1. YAu2Al4Si (space group P4/nmm): HSE03 DOS within ~0.4 eV of E_F 0.193 states/eV per atom